DFT results

At the rev-vdW-DF2//r2SCAN+rVV10 level, SiHCl3 adsorbed on Ge(100)-(2×1):H with one H per dimer atom (1.28 nm² cell) (remark: not checked against measurements) shows a molecular adsorption energy (negative if bound) of -0.27 eV.
At the r2SCAN+rVV10 level, the reaction RuCpEt(CO)2 → Ru(C5H5)Et(CO)* + CO* (RuCpEt(CO)2 = dicarbonyl(cyclopentadienyl)(ethyl)ruthenium) at a full inhibitor layer of acetylacetone (enol) (bound by Hacac → C5H7O2* + ½ H2; 3.4 per nm²) on bare TiN(100) slab (1.78 nm² cell) (remark: not checked against measurements; from a constrained structure, not a true saddle) shows a transition-state energy relative to the separated reactants of 3.50 eV and a ΔE‡ shift of the TS level by the inhibitor (inhibited − uninhibited, best site on each) of 4.12 eV.
According to ωB97M-V//r2SCAN+rVV10, the reaction O-H* + HfCp(NMe2)3 → O-Hf(C5H5)(NMe2)2* + HNMe2 (HfCp(NMe2)3 = (cyclopentadienyl)tris(dimethylamido)hafnium) at a full inhibitor layer of 1,2,4-triazole (bound by triazole + OH* → C2H2N3* + H2O; 4.2 per nm²), less one molecule per cell, on amorphous HfO2 surface with an OH density of 6.7 nm⁻² (1.19 nm² cell) (remark: not checked against measurements; a surface atom is drawn up, over an unknown barrier; one patch of a glass that a learned potential made) has an adsorbed-product state energy with respect to the isolated reactants of -1.24 eV and a reaction energy from the separated reactants to the separated products of -0.64 eV.
At the transition-state theory on optB88-vdW//r2SCAN+rVV10 level, the reaction [C4H9S]* + Ru(tmm)(CO)3 → [C4H9S]Ru(tmm)(CO)2* + CO (Ru(tmm)(CO)3 = tricarbonyl(trimethylenemethane)ruthenium) at a full inhibitor layer of butanethiol (bound by BuSH → C4H9S* + ½ H2; 5.9 per nm²) on bare Cu(100) (1.01 nm² cell, gas at 10 Pa) (remark: not checked against measurements; from a constrained structure, not a true saddle; with estimated vibrations) shows a log k (base 10, k in s⁻¹) for the surface reaction from the adsorbed state at 250 °C of -47.8.
At the transition-state theory on optB88-vdW//r2SCAN+rVV10 (no better than guessing on published processes) level, the initial uptake of MoF6 with no inhibitor on Ge(100)-(2×1), with one H on each dimer atom versus amorphous Si3N4 with 4.3 NH2 and 4.3 NH per nm² (precursor at 10 Pa) (remark: r2SCAN+rVV10 missed its lab check on sticking probabilities; first steps on ideal surfaces, not a film's selectivity; one patch of a glass that a learned potential made; the limits are for a further step that takes 1 s or no time; the slab has a lower form; this approach missed its lab check on selectivity; uptake on H-terminated Ge may be too low) shows a lower bound on log10 of the uptake rate on hydrogen-terminated germanium relative to Si3N4 at 250 °C of -11.0, a lower bound on log10 of the uptake rate on hydrogen-terminated germanium relative to Si3N4 at 400 °C of -7.9, a lower bound on log10 of the uptake rate on hydrogen-terminated germanium relative to Si3N4 at 550 °C of -7.1, an upper bound of log₁₀ of the uptake rate on hydrogen-terminated germanium relative to Si3N4 at 250 °C of -6.3, an upper bound of log₁₀ of the uptake rate on hydrogen-terminated germanium relative to Si3N4 at 400 °C of -4.3 and an upper bound of log₁₀ of the uptake rate on hydrogen-terminated germanium relative to Si3N4 at 550 °C of -3.1.
According to transition-state theory on r2SCAN+rVV10, (cyclopentadienyl)trimethoxohafnium adsorbed on a full inhibitor layer of aniline (bound by aniline → C6H6N* + ½ H2; 2.7 per nm²), less one molecule per cell, on clean W(110) (1.48 nm² cell, gas at 10 Pa) (remark: not checked against measurements; with estimated vibrations) has a common logarithm of the fraction of sites occupied by the intact molecule at equilibrium at 250 °C, disregarding reactions of -8.1.
According to transition-state theory on r2SCAN+rVV10, the reaction [C2H2N3]H* + Ru(EtCp)2 → [C2H2N3]Ru(EtCp)* + EtCpH (Ru(EtCp)2 = bis(ethylcyclopentadienyl)ruthenium) at a full inhibitor layer of 1,2,4-triazole (bound by triazole → C2H3N3*; 3.8 per nm²) on bare Ru(0001) (1.57 nm² cell, gas at 10 Pa) (remark: not checked against measurements; the product can fall back, so it assumes a further step that takes 1 s; with estimated vibrations) has a log10 of the net turnover frequency in s⁻¹ at 250 °C, neglecting competing reactions of -25.4 and a log10 of the net turnover frequency in s⁻¹ at 350 °C, neglecting competing reactions of -20.7.
At the transition-state theory on rev-vdW-DF2//r2SCAN+rVV10 level, H2 adsorbed on a full inhibitor layer of butanoic acid (bound by nPrCOOH + OH* → C4H7O2* + H2O; 0.7 per nm²) on methylated amorphous SiO2 (a model of SiOCH), with 2.8 Si-CH3 and 1.4 OH per nm² (1.45 nm² cell, gas at 10 Pa) (remark: r2SCAN+rVV10 missed its lab check on layers' densities and losses; one patch of a glass that a learned potential made; the slab may have a lower form) shows a common logarithm of the fraction of sites occupied by the intact molecule at equilibrium at 250 °C, disregarding reactions of -6.8.
According to optB88-vdW//r2SCAN+rVV10, tricarbonyl(trimethylenemethane)ruthenium adsorbed on a full inhibitor layer of butanethiol (bound by BuSH + OH* → C4H9S* + H2O; 5.8 per nm²) on OH-terminated hexagonal La2O3(0001) at a coverage of 10.0 OH nm⁻² (1.20 nm² cell) (remark: not checked against measurements; the slab has a lower form; the surface has many forms, and lower ones may exist) has a molecular adsorption energy (negative if bound) of -0.48 eV.
According to rev-vdW-DF2//r2SCAN+rVV10, tetrakis(dimethylamido)hafnium adsorbed on a full inhibitor layer of butanethiol (bound by BuSH + OH* → C4H9S* + H2O; 3.8 per nm²), less one molecule per cell, on native-oxide model for ruthenium consisting of a disordered RuO2 layer on Ru(0001) with 3.8 OH per square nanometre (1.57 nm² cell) (remark: not checked against measurements; includes a rearrangement of the surface; its electronic state is in doubt; one patch of a glass that a learned potential made; the reference layer relaxed to a lower form) has a molecular adsorption energy (negative if bound) of -1.09 eV.
According to transition-state theory on r2SCAN+rVV10, (1-ethyl-1,4-cyclohexadiene)(ethylbenzene)ruthenium adsorbed on Si(100)-(2×1):Cl with one Cl per dimer atom (1.18 nm² cell, gas at 10 Pa) (remark: not checked against measurements; an electron probably moves on adsorption; crowded by its periodic images) has a common logarithm of the fraction of sites occupied by the intact molecule at equilibrium at 250 °C, disregarding reactions of -7.9.
According to transition-state theory on r2SCAN+rVV10, HfCl4 adsorbed on a full inhibitor layer of aniline (bound by aniline → aniline*; 0.9 per nm²) on Al2O3 (amorphous, 7.2 surface F per nm²) (1.11 nm² cell) (remark: not checked against measurements; one patch of a glass that a learned potential made; the slab has a lower form; with estimated vibrations) has an Arrhenius E_a for molecular desorption at 250 °C of 1.37 eV, a log10(A_des / s⁻¹) for molecular desorption at 250 °C of 18.1, a log10 k_des (k_des in s⁻¹) for desorption of the intact molecule at 150 °C of 1.7, a log10 k_des (k_des in s⁻¹) for desorption of the intact molecule at 250 °C of 4.9 and a log10 k_des (k_des in s⁻¹) for desorption of the intact molecule at 350 °C of 7.0.